Computed values

bare TiN(100), reaction Ru(tmm)(CO)3 → Ru(tmm)(CO)2* + CO* (Ru(tmm)(CO)3 = tricarbonyl(trimethylenemethane)ruthenium) at a full inhibitor layer of octylphosphonic acid (bound by OctPO3H2 → PC8H18O3* + ½ H2; 5.0 per nm²), less one molecule per cell,, 1.78 nm² cell, gas at 10 Pa | transition-state theory on r2SCAN+rVV10 (remark: not checked against measurements; from a constrained structure, not a true saddle; its electronic state is in doubt; with estimated vibrations) | k$_{B}$ T² d ln k/dT for the reaction from the adsorbed state at 250 °C 3.42 eV | log10 of the prefactor of the reaction from the adsorbed state in s⁻¹ at 250 °C 11.3 | log10 of the rate constant from the adsorbed state in s⁻¹ at 250 °C -21.6
amorphous HfO$_{2}$ film surface with an areal OH density of 6.7/nm², reaction C5H7O2* + H2O → Hacac + OH* at a full inhibitor layer of acetylacetone (enol) (bound by Hacac + OH* → C5H7O2* + H2O; 3.3 per nm²), 1.19 nm² slab cell, gas phase at 10 Pa | transition-state theory on rev-vdW-DF2//r2SCAN+rVV10 (remark: r2SCAN+rVV10 missed its lab check on layers' densities and losses; a lower path may exist; one patch of a glass that a learned potential made; the saddle may be that of another motion) | k$_{B}$ T² d ln k/dT for the reaction from the adsorbed state at 250 °C 1.94 eV | log10 of the rate constant from the adsorbed state in s⁻¹ at 250 °C -6.2 | common logarithm of the rate coefficient for the reverse process (per second) at 250 °C 12.0 | lg of the reactive collision probability at the surface at 250 °C -15.6
bare Cu(111) slab, reaction [C4H9S]* + Si(NCO)4 → NCO* + [C4H9S]Si(NCO)3 at a full inhibitor layer of butanethiol (bound by BuSH → C4H9S* + ½ H2; 6.1 per nm²), less one molecule per cell,, 1.48 nm² slab cell, gas phase at 10 Pa | transition-state theory on r2SCAN+rVV10 (remark: not checked against measurements; with estimated vibrations) | k$_{B}$ T² d ln k/dT for the reaction from the adsorbed state at 250 °C 2.03 eV | log10 of the prefactor of the reaction from the adsorbed state in s⁻¹ at 250 °C 11.8 | log10 of the rate constant from the adsorbed state in s⁻¹ at 250 °C -7.8 | common logarithm of the rate coefficient for the reverse process (per second) at 250 °C 1.2 | activation energy from the local Arrhenius slope for gaseous product desorption at 250 °C 0.80 eV | log10 of the prefactor of desorption of the gaseous product in s⁻¹ at 250 °C 20.0
bare Pt(111) slab, reaction [C6H7N]* + Ru(tmm)(CO)3 → [C6H7N]Ru(tmm)(CO)2* + CO (Ru(tmm)(CO)3 = tricarbonyl(trimethylenemethane)ruthenium) at a full inhibitor layer of aniline (bound by aniline → aniline*; 1.8 per nm²), 1.67 nm² slab cell, gas phase at 10 Pa | transition-state theory on rev-vdW-DF2//r2SCAN+rVV10 (remark: not checked against measurements; a spectator ligand has slipped on or left its metal; an unconfirmed saddle; with estimated vibrations) | k$_{B}$ T² d ln k/dT for the reaction from the adsorbed state at 250 °C 0.51 eV | log10 of the rate constant from the adsorbed state in s⁻¹ at 250 °C 6.9 | log10(forward TOF / s⁻¹) at 250 °C, without the back reaction -2.2
amorphous MoO$_{3}$ with an OH density of 4.1 nm⁻², as a model of native Mo oxide, reaction Ru(EtCp)2 → C14H17Ru* + H* (by C-H scission, and then H2O leaves to the gas; Ru(EtCp)2 = bis(ethylcyclopentadienyl)ruthenium) at a full inhibitor layer of (dimethylamino)trimethylsilane (bound by SiMe3(NMe2) + H* → SiC3H9* + C2H7N; 2.7 per nm²), 1.46 nm² slab cell, gas phase at 10 Pa | transition-state theory on HSE06-D3(BJ)//r2SCAN+rVV10 (remark: not checked against measurements; from a constrained structure, not a true saddle; one patch of a glass that a learned potential made; with estimated vibrations) | k$_{B}$ T² d ln k/dT for the reaction from the adsorbed state at 250 °C 1.75 eV | log10 of the rate constant from the adsorbed state in s⁻¹ at 250 °C -3.3
AlN(0001), with NH2 on three in four of the top Al atoms and NH3 on the rest, carrying the product of Mo(C6H6)2 → Mo(C6H6)* + C6H6, reaction Mo(C6H6)* + H2 → Mo(H2)* + C6H6 (with the co-reactant's H-H bond parted), 1.00 nm² cell, gas at 10 Pa | transition-state theory on r2SCAN+rVV10 (remark: not checked against measurements; a lower path may exist; from a constrained structure, not a true saddle; its electronic state is in doubt; the polar slab has an unscreened field; the precursor's own reaction is doubtful; with estimated vibrations) | k$_{B}$ T² d ln k/dT for the reaction from the adsorbed state at 250 °C 1.16 eV | log10 of the prefactor of the reaction from the adsorbed state in s⁻¹ at 250 °C 10.0 | log10 of the rate constant from the adsorbed state in s⁻¹ at 250 °C -1.2 | lg of the reactive collision probability at the surface at 250 °C -12.9
bare Ru(0001) slab, reaction [C2H3O2]* + TiCl4 → Cl* + [C2H3O2]TiCl3* at a full inhibitor layer of acetic acid (bound by AcOH → C2H3O2* + ½ H2; 7.6 per nm²), less one molecule per cell,, 1.57 nm² slab cell, gas phase at 10 Pa | transition-state theory on optB88-vdW//r2SCAN+rVV10 (remark: not checked against measurements; from a constrained structure, not a true saddle; with estimated vibrations) | k$_{B}$ T² d ln k/dT for the reaction from the adsorbed state at 250 °C 0.42 eV | log10 of the rate constant from the adsorbed state in s⁻¹ at 250 °C 7.7 | common logarithm of the rate coefficient for the reverse process (per second) at 250 °C 0.8 | log10(forward TOF / s⁻¹) at 250 °C, without the back reaction 1.7
bare W(110) slab, reaction ZrCp(NMe2)3 → C11H22N3Zr* + H* (by C-H scission; ZrCp(NMe2)3 = (cyclopentadienyl)tris(dimethylamido)zirconium) at a full inhibitor layer of butanethiol (bound by BuSH → C4H9S* + ½ H2; 6.1 per nm²), 1.48 nm² slab cell, gas phase at 10 Pa | transition-state theory on rev-vdW-DF2//r2SCAN+rVV10 (remark: not checked against measurements; from a constrained structure, not a true saddle; with estimated vibrations) | k$_{B}$ T² d ln k/dT for the reaction from the adsorbed state at 250 °C 7.13 eV | log10 of the rate constant from the adsorbed state in s⁻¹ at 250 °C -60.8 | lg of the reactive collision probability at the surface at 250 °C -76.6